Within r2SCAN, As substituting for Si at the Σ13 (510)[001] symmetric tilt grain boundary in diamond-cubic Si (most stable site, charge +1, one solute atom per 1.51 nm²) (remark: no finite-size charge correction) is found to have a distance from the As solute to the nearest Si atom of 2.37 Å, a Bader charge on the As solute atom of -1.22 e and a Voronoi volume of the As solute of 21.4 Å^3. Within optB88-vdW on rev-vdW-DF2 geometries, an ordered monolayer of the thiol C18H38S (R-SH → RS* + ½ H2, R = octadecyl) on unmodified copper (111) (1-molecule cell, 3.64 molecules/nm²) (remark: not checked against measurements; noisy by about 0.05 eV) is found to have a work function Φ of the uncoated substrate of 5.08 eV. Within rev-vdW-DF2, the band of the bend of SiH bonded to Ge and two Si (2 modes per cell) at the reacting site after the step Si2H6(g) → Si2H5* + H* (at the two atoms of one dimer (bare Si and bare Si)) on clean Si0.75Ge0.25(001)-2×1 (2.4 nm² cell) (remark: the product may have lower forms) is found to have an intensity-weighted centroid of the harmonic frequencies of 587 cm^-1. Within r2SCAN (VASP), Al on Ge's site at the intrinsic stacking fault on (111) in Ge (Fd-3m) (charge 0, with its carrier, as in a heavily doped crystal, relative to its site in the bulk) (remark: not checked against measurements) is found to have a relative energy of the site with local hexagonal stacking at a distance of 0.4 Å from the middle of the fault of -0.052 eV, a relative energy of the site with local hexagonal stacking at a distance of 2.9 Å from the middle of the fault of -0.043 eV, an E<sub>seg</sub> (cubic stacking, 3.7 Å from the fault midplane) of -0.031 eV and an E<sub>seg</sub> (cubic stacking, 10.3 Å from the fault midplane) of -0.004 eV. Si on O's site in B-Ta2O5 (C2/c) (on the 4e site with 2 Ta neighbours at a mean 1.91 Å) was studied in HSE06 (remark: not converged with the cell's size; the host's gap is unsure), where its double donor level (+2/+1) above E<sub>v</sub> equals 4.27 eV and its double donor level (+2/+1) below E<sub>c</sub> equals 0.49 eV. The reaction N-H* + Ru(EtCp)(dmpd) → N-Ru(EtCp)* + Hdmpd (Ru(EtCp)(dmpd) = (2,4-dimethylpentadienyl)(ethylcyclopentadienyl)ruthenium) at a full inhibitor layer of butanal (bound by butanal → C4H8O*; 0.9 per nm²) on amorphous Si<sub>3</sub>N<sub>4</sub>, surface groups: 4.3 NH<sub>2</sub>/nm² + 4.3 NH/nm² (surface cell area 1.16 nm²) was studied in r2SCAN+rVV10 (remark: not checked against measurements; from a constrained structure, not a true saddle; its edge-sharing tetrahedra may be unusually reactive; one patch of a glass that a learned potential made; the slab has a lower form), where its TS energy relative to separated reactants equals 0.52 eV and its ΔE<sub>TS</sub> = E<sub>TS</sub>(with inhibitor) − E<sub>TS</sub>(without inhibitor), best site on each surface equals 0.21 eV. Within r2SCAN, ZrB<sub>2</sub> (P6/mmm, hexagonal) (AlB<sub>2</sub>-type phase, under pure shear stress on (0001) along [1-100]) is found to have a true shear stress at a shear strain of 21% of 39.9 GPa. the fourth intermediate in the aqueous cleavage of the Si-N bond of Si(NH2)2-NH in the ring Si(NH2)2NH(SiH2NH)2 (a cluster model of silicon nitride) by HF with H3O⁺ (3 further explicit waters, etchant at 1 mol/L, its parts already together, associative path; at this point: adduct) was studied in B3LYP-D4/C-PCM, where its length of the Si–N bond to the leaving group equals 1.966 Å.